{"formula": "an isolated pair of neutral Mg and Co atoms", "case": "lowest electronic state found, head-on collision, by centre-of-mass energy", "xc": "scalar-relativistic LDA", "remark": "not checked against measurements", "distance of closest approach (at 1 eV) [Å]": 1.724, "distance of closest approach (at 3 eV) [Å]": 1.575, "distance of closest approach (at 10 eV) [Å]": 1.339, "distance of closest approach (at 30 eV) [Å]": 1.101, "distance of closest approach (at 100 eV) [Å]": 0.862, "distance of closest approach (at 300 eV) [Å]": 0.638}
{"formula": "Se + Pb system (two neutral atoms in free space)", "case": "collision: head-on, energy: CM frame, electronic state: lowest found", "xc": "scalar-relativistic Hartree-Fock", "remark": "not checked against measurements; lacks spin-orbit coupling, which matters here", "distance of closest approach (at 1 eV) [Å]": 1.975, "distance of closest approach (at 3 eV) [Å]": 1.887, "distance of closest approach (at 10 eV) [Å]": 1.712, "distance of closest approach (at 30 eV) [Å]": 1.485, "distance of closest approach (at 100 eV) [Å]": 1.202}
{"formula": "Rh + Pd system (two neutral atoms in free space)", "case": "collision: head-on, energy: CM frame, electronic state: lowest found", "xc": "scalar-relativistic MP2", "remark": "not checked against measurements", "distance of closest approach (at 30 eV) [Å]": 1.396, "distance of closest approach (at 100 eV) [Å]": 1.148, "distance of closest approach (at 300 eV) [Å]": 0.919, "distance of closest approach (at 1000 eV) [Å]": 0.696}
{"formula": "Fe + Te system (two neutral atoms in free space)", "case": "collision: head-on, energy: CM frame, electronic state: lowest found", "xc": "scalar-relativistic LDA", "remark": "not checked against measurements", "distance of closest approach (at 1000 eV) [Å]": 0.617, "distance of closest approach (at 3000 eV) [Å]": 0.4434}
{"formula": "Al + Cr system (two neutral atoms in free space)", "case": "collision: head-on, energy: CM frame, electronic state: lowest found", "xc": "scalar-relativistic ωB97M-V", "remark": "not checked against measurements", "distance of closest approach (at 1 eV) [Å]": 1.931, "distance of closest approach (at 3 eV) [Å]": 1.746, "distance of closest approach (at 10 eV) [Å]": 1.440, "distance of closest approach (at 30 eV) [Å]": 1.169, "distance of closest approach (at 100 eV) [Å]": 0.908, "distance of closest approach (at 300 eV) [Å]": 0.656}
{"formula": "Mn + Pd system (two neutral atoms in free space)", "case": "collision: head-on, energy: CM frame, electronic state: lowest found", "xc": "scalar-relativistic CCSD(T)", "remark": "not checked against measurements", "distance of closest approach (at 1 eV) [Å]": 1.815, "distance of closest approach (at 30 eV) [Å]": 1.289, "distance of closest approach (at 100 eV) [Å]": 1.032, "distance of closest approach (at 300 eV) [Å]": 0.811, "distance of closest approach (at 1000 eV) [Å]": 0.602, "distance of closest approach (at 3000 eV) [Å]": 0.4229}
{"formula": "an isolated pair of neutral F and Mn atoms", "case": "lowest electronic state found, head-on collision, by centre-of-mass energy", "xc": "scalar-relativistic ωB97M-V", "remark": "not checked against measurements", "distance of closest approach (at 1 eV) [Å]": 1.338, "distance of closest approach (at 3 eV) [Å]": 1.287, "distance of closest approach (at 10 eV) [Å]": 1.173, "distance of closest approach (at 30 eV) [Å]": 0.998, "distance of closest approach (at 100 eV) [Å]": 0.755, "distance of closest approach (at 300 eV) [Å]": 0.565}
{"formula": "an isolated pair of neutral P and Ga atoms", "case": "lowest electronic state found, head-on collision, by centre-of-mass energy", "xc": "scalar-relativistic MP2", "remark": "not checked against measurements", "distance of closest approach (at 1000 eV) [Å]": 0.4844, "distance of closest approach (at 3000 eV) [Å]": 0.3221}
{"formula": "N + S system (two neutral atoms in free space)", "case": "collision: head-on, energy: CM frame, electronic state: lowest found", "xc": "scalar-relativistic r2SCAN", "remark": "not checked against measurements", "distance of closest approach (at 1000 eV) [Å]": 0.3174, "distance of closest approach (at 3000 eV) [Å]": 0.1874}
{"formula": "Mn + Y system (two neutral atoms in free space)", "case": "collision: head-on, energy: CM frame, electronic state: lowest found", "xc": "scalar-relativistic LDA", "remark": "not checked against measurements", "distance of closest approach (at 1000 eV) [Å]": 0.581, "distance of closest approach (at 3000 eV) [Å]": 0.4021}
{"formula": "Al + Hg system (two neutral atoms in free space)", "case": "collision: head-on, energy: CM frame, electronic state: lowest found", "xc": "scalar-relativistic r2SCAN", "remark": "not checked against measurements", "distance of closest approach (at 1000 eV) [Å]": 0.572, "distance of closest approach (at 3000 eV) [Å]": 0.3976}
{"formula": "I + Ba system (two neutral atoms in free space)", "case": "collision: head-on, energy: CM frame, electronic state: lowest found", "xc": "scalar-relativistic CCSD(T)", "remark": "not checked against measurements", "distance of closest approach (at 3000 eV) [Å]": 0.539}
{"formula": "Cr + Nb system (two neutral atoms in free space)", "case": "collision: head-on, energy: CM frame, electronic state: lowest found", "xc": "scalar-relativistic PBE0", "remark": "not checked against measurements", "distance of closest approach (at 1 eV) [Å]": 1.617, "distance of closest approach (at 3 eV) [Å]": 1.512, "distance of closest approach (at 10 eV) [Å]": 1.368, "distance of closest approach (at 30 eV) [Å]": 1.204, "distance of closest approach (at 100 eV) [Å]": 0.992, "distance of closest approach (at 300 eV) [Å]": 0.796}
{"formula": "Na + Re system (two neutral atoms in free space)", "case": "collision: head-on, energy: CM frame, electronic state: lowest found", "xc": "scalar-relativistic LDA", "remark": "not checked against measurements; lacks spin-orbit coupling, which matters here", "distance of closest approach (at 1 eV) [Å]": 2.053, "distance of closest approach (at 3 eV) [Å]": 1.850, "distance of closest approach (at 10 eV) [Å]": 1.532, "distance of closest approach (at 30 eV) [Å]": 1.267, "distance of closest approach (at 100 eV) [Å]": 0.985}
{"formula": "Mo + Te system (two neutral atoms in free space)", "case": "collision: head-on, energy: CM frame, electronic state: lowest found", "xc": "scalar-relativistic LDA", "remark": "not checked against measurements", "distance of closest approach (at 1000 eV) [Å]": 0.705, "distance of closest approach (at 3000 eV) [Å]": 0.506}
{"formula": "an isolated pair of neutral Mg and Y atoms", "case": "lowest electronic state found, head-on collision, by centre-of-mass energy", "xc": "scalar-relativistic LDA", "remark": "not checked against measurements", "distance of closest approach (at 1 eV) [Å]": 2.270, "distance of closest approach (at 3 eV) [Å]": 2.008, "distance of closest approach (at 10 eV) [Å]": 1.636, "distance of closest approach (at 30 eV) [Å]": 1.319, "distance of closest approach (at 100 eV) [Å]": 0.988, "distance of closest approach (at 300 eV) [Å]": 0.715}
{"formula": "Cr + Pb system (two neutral atoms in free space)", "case": "collision: head-on, energy: CM frame, electronic state: lowest found", "xc": "scalar-relativistic PBE0", "remark": "not checked against measurements", "distance of closest approach (at 300 eV) [Å]": 0.894, "distance of closest approach (at 1000 eV) [Å]": 0.656, "distance of closest approach (at 3000 eV) [Å]": 0.4729}
{"formula": "Cr + Ge system (two neutral atoms in free space)", "case": "collision: head-on, energy: CM frame, electronic state: lowest found", "xc": "scalar-relativistic MP2", "remark": "not checked against measurements", "distance of closest approach (at 1 eV) [Å]": 1.889, "distance of closest approach (at 3 eV) [Å]": 1.735, "distance of closest approach (at 10 eV) [Å]": 1.506, "distance of closest approach (at 30 eV) [Å]": 1.262, "distance of closest approach (at 100 eV) [Å]": 0.996, "distance of closest approach (at 300 eV) [Å]": 0.762}
{"formula": "an isolated pair of neutral As and W atoms", "case": "lowest electronic state found, head-on collision, by centre-of-mass energy", "xc": "scalar-relativistic r2SCAN", "remark": "not checked against measurements; lacks spin-orbit coupling, which matters here", "distance of closest approach (at 1 eV) [Å]": 1.790, "distance of closest approach (at 3 eV) [Å]": 1.728, "distance of closest approach (at 10 eV) [Å]": 1.594, "distance of closest approach (at 30 eV) [Å]": 1.402, "distance of closest approach (at 100 eV) [Å]": 1.138}
{"formula": "Ga + Nb system (two neutral atoms in free space)", "case": "collision: head-on, energy: CM frame, electronic state: lowest found", "xc": "scalar-relativistic Hartree-Fock", "remark": "not checked against measurements", "distance of closest approach (at 1000 eV) [Å]": 0.613, "distance of closest approach (at 3000 eV) [Å]": 0.4344}
{"formula": "Br + Xe system (two neutral atoms in free space)", "case": "collision: head-on, energy: CM frame, electronic state: lowest found", "xc": "scalar-relativistic LDA", "remark": "not checked against measurements", "distance of closest approach (at 1000 eV) [Å]": 0.687, "distance of closest approach (at 3000 eV) [Å]": 0.4819}
{"formula": "Si + Cl system (two neutral atoms in free space)", "case": "collision: head-on, energy: CM frame, electronic state: lowest found", "xc": "scalar-relativistic Hartree-Fock", "remark": "not checked against measurements", "distance of closest approach (at 1 eV) [Å]": 1.600, "distance of closest approach (at 3 eV) [Å]": 1.533, "distance of closest approach (at 10 eV) [Å]": 1.389, "distance of closest approach (at 30 eV) [Å]": 1.194, "distance of closest approach (at 100 eV) [Å]": 0.911, "distance of closest approach (at 300 eV) [Å]": 0.639}
{"formula": "Rb + Rh system (two neutral atoms in free space)", "case": "collision: head-on, energy: CM frame, electronic state: lowest found", "xc": "scalar-relativistic PBE0", "remark": "not checked against measurements", "distance of closest approach (at 1 eV) [Å]": 1.896, "distance of closest approach (at 3 eV) [Å]": 1.781, "distance of closest approach (at 10 eV) [Å]": 1.595, "distance of closest approach (at 30 eV) [Å]": 1.384, "distance of closest approach (at 100 eV) [Å]": 1.130, "distance of closest approach (at 300 eV) [Å]": 0.905}
{"formula": "an isolated pair of neutral Nb and Hg atoms", "case": "lowest electronic state found, head-on collision, by centre-of-mass energy", "xc": "scalar-relativistic LDA", "remark": "not checked against measurements", "distance of closest approach (at 1 eV) [Å]": 2.152, "distance of closest approach (at 3 eV) [Å]": 2.005, "distance of closest approach (at 10 eV) [Å]": 1.768, "distance of closest approach (at 30 eV) [Å]": 1.512, "distance of closest approach (at 100 eV) [Å]": 1.222, "distance of closest approach (at 300 eV) [Å]": 0.975}